Computed values

According to HSE06 ΔSCF on r2SCAN+rVV10 geometries, a surface Hf atom (bonded to 6 O, and to S of the adsorbate; 1.8 Å below the adsorbate-free surface's top heavy atom) beside intact adsorbed H2S on OH-terminated m-HfO2(-111) (terminal OH: 2.3 nm⁻², bridging OH: 2.3 nm⁻²) (surface concentration Γ = 0.76 nm⁻²) (remark: its lab check passed, but had no case like this; its calibration, in a metal, may not carry over; less sure for a transition metal in a compound) has a BE(Hf 4f7/2) relative to E_vac of the surface prior to adsorption (single-line experimental calibration) of 21.43 eV.